DFT results

Compound, System, Functional, Remark, Result
"hydroxylated m-HfO2(-111) termination (per nm²: 2.3 terminal OH, 2.3 μ-OH, 2.3 H2O)", "Al atom (in C2H6Al; bonded to 2 C, and to 2 O of the surface) of the adsorbed product of the step O-H* + AlMe3 → O-AlMe2* + CH4, adsorbed at a surface density of 0.76 × 10¹⁴ per cm²", HSE06 ΔSCF on r2SCAN+rVV10 geometries, "its lab check passed, but had no case like this; its calibration, in a metal, may not carry over; the product may have lower forms", "core-level Al 2p3/2 binding energy (from the vacuum level of the adsorbate-free surface, calibrated to one measured line) 77.79 eV"
Al(111) (clean surface), "surface Al atom (bonded to 2 Al, and to O and C of the adsorbate; 1.1 Å above the adsorbate-free surface's top heavy atom) beside the adsorbed product of the step OMe* → O* + CH3* (earlier: OMe is adsorbed alone), adsorbed at a surface density of 0.91 × 10¹⁴ per cm²", PBEsol ΔSCF on r2SCAN+rVV10 geometries, "its lab check passed, but had no case like this; the product may have lower forms", "core-level Al 2p3/2 binding energy (from the Fermi level, calibrated to one measured line) 73.03 eV; core-level Al 2p3/2 binding-energy shift (relative to the substrate's own line) 0.38 eV"
"AlN(0001), with three F for every four top Al atoms", "surface Al atom (bonded to 3 N, and to Cl of the adsorbate; 1.7 Å below the adsorbate-free surface's top heavy atom; one of 2 alike) beside intact adsorbed AlCl3, coverage 1.00 per nm²", HSE06 ΔSCF on r2SCAN+rVV10 geometries, "its lab check passed, but had no case like this; the slab has an unscreened polarization field; partly dissociated, with a bond stretched by over 18%; the slab's own field lowers the top's lines by roughly 0.55 eV against the substrate's; its calibration, in a metal, may not carry over; at best metastable, as a reacted form is lower; a bond of the surface opens", "core-level Al 2p3/2 binding energy (from the vacuum level of the adsorbate-free surface, calibrated to one measured line) 80.23 eV"
bare α-Al2O3(0001), "surface Al atom (bonded to 3 O, and to Cl of the adsorbate; 0.4 Å above the adsorbate-free surface's top heavy atom; Al-O 1.72 to 1.75 Å, Al-adsorbate Cl 2.28 Å; one of 3 alike) beside the adsorbed product of the step SiCl3* → SiCl2* + Cl* (earlier: Si2Cl6 dissociates at its bond to SiCl3; SiCl3 = trichlorosilyl), coverage 0.73 per nm²", r2SCAN ΔSCF on r2SCAN+rVV10 geometries, "its lab check passed, but had no case like this; its calibration, in a metal, may not carry over; the product may have lower forms", "core-level Al 2p3/2 binding energy (from the vacuum level of the adsorbate-free surface, calibrated to one measured line) 78.45 eV"